According to r2SCAN meta-GGA, Hf2ZrAuN (space group P4/mmm) has a bulk modulus B of 180 GPa.
At the r2SCAN meta-GGA level, SbNO (space group Cc) shows a bulk modulus B of 23 GPa.